Calculated properties

Within PET-OMAD-S+D3(BJ) (machine-learned potential), Al4SeS3Cl4 (P3m1) is found to have an elastic constant C44 of 6.12 GPa, a highest zone-centre vibration of the computed cell of 568.8 cm⁻¹, an energy of mixing from AlSCl and AlSeCl in the P3m1 structure of 1.758 meV/atom and a Poisson's ratio (Hill average) of 0.281.